According to r2SCAN, Na on In's site in InAl3P4 (space group P-43m) (an ordered alloy) has a nearest-neighbour Na–P distance, charge state 0 of 2.63 Å, a Na off-site displacement, q = 0 of 0.09 Å, a nearest-neighbour Na–P distance, charge state -1 of 2.62 Å, a Na off-site displacement, q = -1 of 0.01 Å, a nearest-neighbour Na–P distance, charge state -2 of 2.59 Å and a Na off-site displacement, q = -2 of 0.02 Å.